Computed values

SrGe$_2$P$_2$ (P4$_2$mc) / r²SCAN / E(VB) − E(VB−1): 0.93 eV
α-Y$_2$NCl$_3$ / r²SCAN / E(VB) − E(VB−1): 0.00 eV
TlGa2I3 (I4/mmm) / r²SCAN+rVV10 / E(VB) − E(VB−1): 0.24 eV
CsPrW$_2$O$_8$ (C2/c) / r²SCAN / E(VB) − E(VB−1): 0.02 eV
KSrScCl6 (P-31c) / r²SCAN+rVV10 / E(VB) − E(VB−1): 0.00 eV
ordered Ba$_{0.8}$Ca$_{0.2}$Te (R$\bar{3}$m) / r²SCAN+rVV10 / E(VB) − E(VB−1): 0.02 eV
ordered CdTe$_{0.75}$S$_{0.25}$ (Pmm2) / r²SCAN+rVV10 / E(VB) − E(VB−1): 0.06 eV
Ba$_2$CdO$_2$Br$_2$ (C2/m) / r²SCAN+rVV10 / E(VB) − E(VB−1): 0.02 eV
3BS (Pb$_4$O$_2$(SO$_4$)(OH)$_2$) / r²SCAN+rVV10 / E(VB) − E(VB−1): 0.31 eV
ordered Na$_2$AuAs$_{0.5}$P$_{0.5}$ (Amm2) / r²SCAN / E(VB) − E(VB−1): 0.05 eV
CuC$_8$H$_{16}$S$_4$I (I4) / r²SCAN+rVV10 / E(VB) − E(VB−1): 0.69 eV
K$_2$P$_3$ (Fddd) / r²SCAN+rVV10 / E(VB) − E(VB−1): 0.00 eV